DFT results

When a surface O atom (bonded to Si, and to Mg of the adsorbate; 0.3 Å below the adsorbate-free surface's top heavy atom) beside the adsorbed product of the step O-Mg(C5H5)* + H2O → O-Mg(OH)* + CpH (earlier: MgCp2 binds at O-H and loses Cp as CpH) on hydroxylated α-cristobalite SiO₂(101) (single silanols, 4.9 OH/nm²) (θ = 0.61 nm⁻²) is calculated with r2SCAN on r2SCAN+rVV10 geometries (remark: the product may have lower forms), the Bader charge of O (ground state) is -1.60 e and the Bader charge of O (with the core hole, counting its charge) is -0.85 e.